DFT results

α-cristobalite SiO2(101) with 4.9 single silanols per nm², band of the Mo-O stretch of O bonded to Mo and Si (mixed with the Si-O stretch of O bonded to Mo and Si; one mode per cell) at the reacting site before the step O-MoCl4* + AlEt3 → O-MoEtCl3* + AlEt2Cl (earlier: MoCl5 binds at O-H and loses Cl as HCl), 1.6 nm² cell by rev-vdW-DF2 (remark: such values missed their lab check in r2SCAN+rVV10) → ω_harm 921 cm-1
otherwise unpassivated Si(001)-2×1 surface, band of the bend of SiH bonded to two Ge and Si (the higher in wavenumber of 2 such; one mode per cell) at the reacting site after the step SiH2* → SiH* + H* (bridging neighbouring atoms of two dimers in one row (Ge and Ge)), cell area 2.4 nm² by rev-vdW-DF2 (remark: the product may have lower forms) → ω_harm 588 cm-1
Ru(0001) with a (2×2) O adlayer at quarter-monolayer coverage in hcp hollows, band of the C-H stretch of CH3 bonded to N (the higher in wavenumber of 2 such; one mode per cell) at the reacting site after the step SiMe3(NMe2) → SiMe3* + NMe2*, cell area 1.0 nm² by r²SCAN+rVV10 (remark: such values missed their lab check in r2SCAN+rVV10; the product may have lower forms) → ω_harm 2983 cm-1, Morse-corrected vibrational frequency 2850 cm-1, vibrational wavenumber in the harmonic approximation with hydrogen exchanged for deuterium 2170 cm-1
β-Si3N4(0001) with NH2 and NH coverages of 6.0 and 6.0 nm⁻², band of the scissor of NH2 bonded to Si (4 modes per cell) at the reacting site before the step N-H* + HfCl4 → N-HfCl3* + HCl, cell area 1.5 nm² by DFT-PBEsol (remark: such values missed their lab check in r2SCAN+rVV10) → harmonic freq. (intensity-weighted avg.) 1444 cm-1
beta-Ga2O3 (C2/m), Al on Ga's site next to Si on Ga's site, charge +1, at a 6-fold site of Ga and a 4-fold site of Ga, Cs symmetry, local vibrational mode: the 3rd highest of 4 by PBEsol at r²SCAN's lattice (remark: its lab check passed, but had no case like this) → harmonic vibrational wavenumber 836 cm-1
bare monoclinic HfO2(-111), band of the symmetric N-C stretch of CH3 bonded to N (one mode per cell) at the reacting site after the step SiMe3(NMe2) → SiMe3* + NMe2*, 1.3 nm² cell by r²SCAN+rVV10 (remark: such values missed their lab check in r2SCAN+rVV10; the product may have lower forms) → ω_harm 883 cm-1, vibrational wavenumber in the harmonic approximation with hydrogen exchanged for deuterium 793 cm-1
bare Ge(001) slab with the (2×1) reconstruction, band of the antisymmetric deformation of CH3 bonded to Si (2 modes per cell) at the reacting site after the step SiH3CH3(g) → SiH2CH3* + H* (at the two atoms of one dimer (bare Ge and bare Ge)), cell area 2.6 nm² by DFT-PBEsol (remark: the product may have lower forms) → harmonic freq. (intensity-weighted avg.) 1373 cm-1
hexagonal La2O3 (P-3m1), Al_La–Si_La pair, charge -1, C1 symmetry, local vibrational mode: the 3rd highest of 7, mainly a stretch of O-Si by RPBE at r²SCAN's lattice (remark: its lab check passed, but had no case like this; the structure may be metastable in r2SCAN) → harmonic vibrational wavenumber 656 cm-1
O/Ir(111) at θ = 1/4 ML, fcc hollow sites, (2×2), band of the C-C stretch of CH bonded to two C and Ir (mixed with the bend of CH bonded to two C and Ir; the lower in wavenumber of 2 such; one mode per cell) at the reacting site after the step RuCp2 → Ru(C5H5)* + C5H5*, cell area 1.0 nm² by r²SCAN+rVV10 (remark: such values missed their lab check in r2SCAN+rVV10; the product may have lower forms) → ω_harm 990 cm-1
clean (110) surface of molybdenum, band of the C-H stretch of CH3 bonded to three Mo (one mode per cell) at the reacting site after the step AlMe2(OiPr) → AlMe(OiPr)* + Me*, cell area 1.1 nm² by DFT-PBEsol (remark: such values missed their lab check in r2SCAN+rVV10; the product may have lower forms) → ω_harm 2766 cm-1
molybdenite (MoS2) (P6_3/mmc), N_S–P_S pair, 2H polytype, at the measured lattice, charge 0, C3v symmetry, local vibrational mode: the highest of 2, 2-fold degenerate by DFT-r2SCAN (remark: the structure may be metastable in r2SCAN) → harmonic vibrational wavenumber 656 cm-1, harmonic vibrational wavenumber (fewer displacements, as in the comparison of functionals) 659 cm-1, harmonic vibrational frequency with the defect's ¹⁴N replaced by ¹⁵N 636 cm-1
GaN(10-10) surface with each top-layer Ga capped by one NH2 and each top-layer N by one H, band of the free N-H stretch of hydrogen-bonded NH2 bonded to Ga (one mode per cell) at the reacting site after the step N-H* + HfCl4 → N-HfCl3* + HCl, cell area 1.0 nm² by r²SCAN+rVV10 (remark: the product may have lower forms) → ω_harm 3508 cm-1, vibrational wavenumber in the harmonic approximation with hydrogen exchanged for deuterium 2568 cm-1
corundum (Al2O3), C_Al–C_Al pair, charge -2, Ci symmetry, local vibrational mode: the highest of 5, shared by the defect's C and C by RPBE at r²SCAN's lattice (remark: its lab check passed, but had no case like this) → harmonic vibrational wavenumber 1898 cm-1